HSE06 predicts that monoclinic Zn3SbI2Cl (Pm) has an assured electron complexity factor (HSE06) of 1, an assured conduction-band density of states effective mass at the HSE06 level of 0.25 m_0, a smallest HSE06 direct gap between the first and second conduction bands near the band edge (up to 5 eV) of 0.44 eV and a HSE06 mean effective mass m* of the heavier charge carrier of 0.335 m_0.